compound & symmetry & case & functional & result \\
\hline
Sr2Mn4PbGe3 & Amm2 & - & DFT-PBEsol & bulk elastic modulus 72 GPa \\
Pd5AgSi & P4/mmm & - & DFT-PBEsol & volume per atom 15.0 Å^3/atom \\
CsRb2PF6 & R3 & - & SevenNet-0 (machine-learned potential) & enthalpy of formation -2.43 eV/atom \\
CdZn3S3Te & P3m1 & -1.5% uniaxial strain along [1-100] & DFT-PBEsol & energy difference ΔE with respect to the unstrained lattice 1.117 meV/atom; axial stress under uniaxial loading (tensile positive) -1.038 GPa \\
Mg4S2SeTe & R3m & - & PET-MAD-S 1.6 (machine-learned potential) & min. optical phonon freq. at Γ (imag. as negative) 41.86 1/cm \\
Sc2TiAuC & P4/mmm & at 4 GPa & DFT-r2SCAN & min. optical phonon freq. at Γ (imag. as negative) 94.81 1/cm \\
Al2NP & R3m & - & SevenNet-l3i5 (machine-learned potential) & enthalpy of formation -0.72 eV/atom \\
Ta2Nb2CN3 & Pmm2 & - & DFT-HSE06 & calculated energy band gap 0.00 eV \\